Calculated properties

Task: estimate the PBEsol result for tetragonal SrAuPdSi2 in I-4m2.
Answer: lowest optical phonon at the zone centre (negative if imaginary) 71.34 cm⁻¹, resistivity from phonons at 300 K (in the basal plane) 24.75 μΩ cm, resistivity from phonons at 300 K (along c) 14.97 μΩ cm, electron-phonon coupling constant λ 0.481 and electrons' mean free path at 300 K 6.675 nm